Calculated properties

* hexagonal C1 Ga1 V2 in P6$_3$/mmc, hexagonal, biaxial ε$_∥$ = -2.4%, (10$\bar{1}$0) plane: HSEsol calculated band gap E$_g$ 0.0 eV
* rhombohedral Cl3 Cs1 in R$\bar{3}$m, rhombohedral: DFT-PBEsol mean atomic volume 48 A^3/atom
* rhombohedral Cr1 F6 Mn1 in R$\bar{3}$, rhombohedral: DFT-PBEsol (remark: without LO-TO splitting) highest Γ-point phonon frequency 575 cm⁻¹
* CaSn2Te3 in P-3m1: rSCAN mean atomic volume 33 A^3/atom